First-principles data

r2SCAN+rVV10 gives Lu8O8H3F5 (R3m, rhombohedral) a mean electron effective mass of 1.66 electron masses.

optB86b-vdW gives a neutral Y-on-Al antisite defect (Y_Al) in Y3IrPd2Al3 (P31m, trigonal) (periodic cell with 27 atoms) a density of states within about 0.4 eV of the Fermi level of 0.702 states/eV per atom.

PBEsol gives the (11-20) surface of Ga3Al2N2As3 (R3m) (7.3 Å film) a surface energy of 0.2 J/m².

PBEsol predicts that the (0 0 1) surface of Au2Ga5 (C2/c, monoclinic) (thickness t = 12.3 Å) has a surface energy of 0.6 J/m².

PBEsol gives La4Ag3Au (P4/mmm) a volume of 26 Å³ per atom.

LDA predicts that Sb substituting for Mo (site 2 of 2) in TiMo2TaSe8 (Pmm2) (1 in 8) has a density of states within about 0.4 eV of the Fermi level of 0.537 states/eV per atom.

PET-OMat-S (machine-learned potential) predicts that RuAsSe (P2_1, monoclinic) has a volume of 18 Å³ per atom.

HSE06 gives MgLa2SiO6 (I4/m, tetragonal) a calculated widest gap near the Fermi level of 4.914 eV and a calculated gap between filled and empty levels of 4.914 eV.

r2SCAN+D3(BJ) gives Bi substituting for Ti in Mg2TiO4 (Pbam) (1 in 4) (remark: doubtful) a net spin moment of the cell of 0.500 μB and a largest spin moment on one atom of 0.083 μB.

HSE06 gives the neutral Ga self-interstitial (Ga_i) in Ba2Pt6GaAs (R-3m, rhombohedral) (relative to the pure elements, supercell of 30 atoms) (remark: doubtful: it includes the strain energy of another functional's geometry) a formation energy of 0.8 eV.

HISS gives VPdAu (C2/c, monoclinic) a calculated band gap of 0.0 eV.

optB88-vdW gives Sc3CoRh2Pt6 (C2/m, monoclinic) (remark: doubtful: it includes the strain energy of another functional's geometry) an energy of mixing from ScRhPt2 and ScCoPt2 in the P4/mmm structure of 3.873 meV/atom.

PBEsol predicts that a neutral Ir vacancy (site 2 of 2) in Y5Ir2Pb (Fmmm) (32-atom cell) has a density of states within about 0.4 eV of the Fermi level of 0.971 states/eV per atom.

r2SCAN gives the (1 1 0) surface of dilithium metasilicate (Cmc2_1, orthorhombic) (thickness t = 9.3 Å) a surface energy of 1.1 J/m².

r2SCAN gives the (0 1 0) surface of BaAuSbTe3 (P2_1/m, monoclinic) (thickness t = 8.9 Å) an ionization potential of 4.5 eV.

PBEsol+SOC predicts that a neutral U-on-Pd antisite in UPdSb2 (P4/nmm) (32-atom cell) has a density of states within about 0.4 eV of the Fermi level of 1.538 states/eV per atom, a net spin moment of the cell of 4.182 μB, a largest spin moment on one atom of 2.287 μB and a largest orbital moment on one atom, in size of 2.492 μB.

HISS gives Y3Sc2Al2N7 (C2/m, monoclinic) a calculated widest gap near the Fermi level of 1.582 eV and a calculated gap between filled and empty levels of 1.582 eV.

PBEsol gives the (1 0 0) surface of Pd7Au5 (C2/m, monoclinic) (thickness t = 6.4 Å) (remark: doubtful: the average over energy may be far from the value at the Fermi level itself, and can even change the other way) a density of states within about 0.2 eV of the Fermi level of 1.466 states/eV per atom.

r2SCAN gives a neutral Ir vacancy (site 2 of 2) in Zr2CrIr2CuAl2 (P-4m2) (32-atom cell, from the pure elements) a formation energy of 2.8 eV.

PBEsol predicts that ordered Sn0.25Ge0.75Se0.75Te0.25 (Cm, monoclinic) (remark: doubtful: the gap is so narrow that the bands may be inverted) has a mean electron effective mass of 0.17 electron masses.

HSE06 predicts that the (1 0 0) surface of cesium tetrafluoroarsenite (C2, monoclinic) (thickness t = 15.2 Å) has an electron affinity of 1.5 eV.

PBEsol predicts that the (1 0 0) surface of TiIn3 (I4/mmm, tetragonal) (thickness t = 6.2 Å) has a calculated band gap of 0.0 eV.

r2SCAN predicts that the (110) surface of Ti4AlSb (C2/m) (10.2 Å film) has a surface energy of 2.1 J/m².

rVV10 gives SnSTe (P21/m) a volume of 30 Å³ per atom.

PBEsol gives WCo5Al4 (P4/mmm, tetragonal) a volume of 11 Å³ per atom.

PBEsol predicts that the (11-20) surface of In3AlN3P (P3m1, trigonal) (thickness t = 8.9 Å) has an ionization potential of 4.7 eV.

r2SCAN+rVV10 predicts that the (0 0 1) surface of PdNi2P (Cmcm, orthorhombic) (thickness t = 13.0 Å) has a surface energy of 2.4 J/m².

rev-vdW-DF2 gives the (100) surface of LaPtGe3 (P2/m) (17.0 Å film) a density of states within about 0.2 eV of the Fermi level of 0.395 states/eV per atom.

LDA predicts that the (1 1 0) surface of body-centered tetragonal elemental gallium (thickness t = 9.9 Å) has a surface energy of 0.8 J/m². In experiments on Ga (Cmce), the mean surface energy is 0.77 J/m² (293 K).

r2SCAN predicts that the (10-10) surface of Cd2ZnSe3 (P31m, trigonal) (thickness t = 6.3 Å) has a mean distance to the nearest neighbour of 2.482 Å, a distance between the film's outermost nuclei of 4.616 Å and a shortest distance between two atoms of 2.373 Å.

HSE06 predicts that NiPtSi4 (P4/mmm) has a volume of 14 Å³ per atom.

PBEsol+DMFT predicts that Pb on the Ta site (Pb_Ta) (next to 13 Mn and 3 Ta) in TaMn3 (P3m1, trigonal) (1 of 9 replaced) (remark: not the ground state) has a largest lasting moment of a d shell in the paramagnet of 2.664 μB and a largest instantaneous moment of a d shell of 3.107 μB.